DFT results

a-SiO2 surface at a coverage of 4.1 OH/nm², band of the symmetric Ru-C stretch of CH bonded to two C and Ru (mixed with the Ru-O stretch of OH bonded to Ru and Si; one mode per cell) at the reacting site before the step O-H* + O-Ru(C5H5)* → (O)2Ru* + CpH (earlier: RuCp2 binds at O-H and loses Cp as CpH), supercell cross-section 1.5 nm² | rev-vdW-DF2 (remark: such values missed their lab check in r2SCAN+rVV10; one small patch, and a learned potential made the glass; less sure, as it couples to atoms that were held) | harmonic frequency 397 1/cm